{"formula": "Pb2Pd", "sg": "I4/mcm, No. 140", "xc": "DFT (PBEsol)", "E_form [eV/atom]": -0.22}
{"formula": "Zn4MgS4Te", "sg": "R3m, No. 160", "xc": "PET-MAD-S 1.6 (machine-learned potential)", "E_form [eV/atom]": -1.02}
{"formula": "Li4SrAs2", "sg": "R-3m", "xc": "mBEEF", "remark": "doubtful: it includes the strain energy of another functional's geometry", "E_form [eV/atom]": -0.99}
{"formula": "Au4Pd2Ca", "sg": "I4/mmm, No. 139", "xc": "DFT-LDA", "remark": "doubtful: it includes the strain energy of another functional's geometry", "E_form [eV/atom]": -0.41}
{"formula": "LaIr", "sg": "P63/mmc", "xc": "TM", "remark": "doubtful: it includes the strain energy of another functional's geometry", "E_form [eV/atom]": -0.51}
{"formula": "Pt2Rh7", "sg": "P-31m, No. 162", "xc": "MACE-MPA-0 (machine-learned potential)", "E_form [eV/atom]": -0.01}
{"formula": "AlRbS2", "sg": "Ama2, No. 40", "xc": "r2SCAN+SOC", "remark": "doubtful: it includes the strain energy of another functional's geometry", "E_form [eV/atom]": -1.51}
{"formula": "Mg8Sb3AsN2", "sg": "Amm2, No. 38", "xc": "PET-OMAD-S (machine-learned potential)", "E_form [eV/atom]": -0.54}